Computed values

r²SCAN run on MgZn3Se4 in P-43m, Rh on Zn's site, an ordered alloy (remark: the spin is unsure) finished: Rh site-projected magnetic moment inside the PAW augmentation sphere, defect charge 0 = 1.91 μ_B, Rh site-projected magnetic moment inside the PAW augmentation sphere, defect charge -1 = 1.46 μ_B